| compound | case | method | remark | result |
|---|---|---|---|---|
| hydroxylated wurtzite ZnO(0001), with 5.6 bridging OH per nm² | ordered monolayer of the aminosilane C8H21NSi (O-H* + R-SiMe2(NMe2) → O-SiMe2R* + HNMe2, R = butyl) | optB88-vdW on rev-vdW-DF2 geometries | this kind of calculation missed its lab check; the polar slab has an unscreened field | molecular surface concentration (2.22 or 2.77, whichever has the lower energy per molecule) 2.77 molecules/nm² |
| clean rutile GeO₂(110) | ordered monolayer of the sulfonic acid C6H6O3S (R-SO3H → RSO3* + H*, R = phenyl, H* on a surface anion) | optB88-vdW on rev-vdW-DF2 geometries | this kind of calculation missed its lab check; sensitive to the slab's thickness; at one density or more, not every molecule is bonded to the surface; at one density or more, protons moved, so the layer isn't quite the equation's product | optimal packing density among 2.8, 3.74 and 4.2 (lowest energy per molecule) 2.80 molecules/nm² |
| clean monoclinic WO₃(001) | ordered monolayer of the carboxylic acid C8H8O2 (R-COOH → RCOO* + H*, R = benzyl, H* on a surface anion) | optB88-vdW on rev-vdW-DF2 geometries | this kind of calculation missed its lab check; at one density or more, protons moved, so the layer isn't quite the equation's product | molecular surface concentration (1.84 or 3.69, whichever has the lower energy per molecule) 3.69 molecules/nm² |
| clean rutile SnO₂(110) | ordered monolayer of the phosphonic acid C2H7O3P (R-PO(OH)2 → RPO3H* + H*, R = ethyl, H* on a surface anion) | r2SCAN+rVV10 on rev-vdW-DF2 geometries | this kind of calculation missed its lab check; sensitive to the slab's thickness; at one density or more, not every molecule is bonded to the surface; at one density or more, a proton has passed between the heads, so the equation gives their average form; at one density or more, protons moved, so the layer isn't quite the equation's product | optimal packing density among 2.33, 3.11 and 4.66 (lowest energy per molecule) 2.33 molecules/nm² |
| bare rutile TiO2(110) | ordered monolayer of the phosphonic acid C10H6F17O3P (R-PO(OH)2 → RPO3H* + H*, R = 1H,1H,2H,2H-perfluorodecyl, H* on a surface anion) | rev-vdW-DF2 | this kind of calculation missed its lab check; sensitive to the slab's thickness | optimal packing density among 2.09, 2.61 and 3.49 (lowest energy per molecule) 2.09 molecules/nm² |
| clean Pt(111) | ordered monolayer of the thiol C6H5F9S (R-SH → RS* + ½ H2, R = 1H,1H,2H,2H-perfluorohexyl) | rev-vdW-DF2 | this kind of calculation missed its lab check | optimal packing density among 2.5, 3 and 3.75 (lowest energy per molecule) 2.50 molecules/nm² |
| clean Ag(111) | ordered monolayer of the carboxylic acid C11H5F17O2 (R-COOH → RCOO* + ½ H2, R = 1H,1H,2H,2H-perfluorodecyl) | r2SCAN+rVV10 on rev-vdW-DF2 geometries | this kind of calculation missed its lab check | optimal packing density among 2.32, 2.78 and 3.47 (lowest energy per molecule) 3.47 molecules/nm² |
| bare β-Ga₂O₃(010) | ordered monolayer of the phosphonic acid C4H11O3P (R-PO(OH)2 → RPO3H* + H*, R = butyl, H* on a surface anion) | rev-vdW-DF2 | this kind of calculation missed its lab check; at one density or more, protons moved, so the layer isn't quite the equation's product; at one density or more, includes a rearrangement of the surface | optimal packing density among 1.46, 2.91 and 4.37 (lowest energy per molecule) 1.46 molecules/nm² |